First-principles data

According to r²SCAN with HSE06 band edges, InAlAs₂(001) contacted by Be (remark: this method failed a lab check: a barrier's change between two contacts on one III–V crystal; this method failed a lab check: a barrier's change between two nitrides or other such compounds on Si or Ge) has a barrier height Φ_Bn of 0.346 eV and a barrier height Φ_Bp of 1.01 eV.